Simulation summary

In2NP (space group R3m) by HSE06 => volume 20.2 Å³ per atom
Mg6Ag2Pd (space group No. 164), at the lattice parameters of Mg6Rh2Pd by r2SCAN => resistivity from phonons at 300 K (in the basal plane) 3.664 μΩ cm, resistivity from phonons at 300 K (along c) 4.593 μΩ cm, electron-phonon coupling constant λ 0.185, electrons' mean free path at 300 K 27.42 nm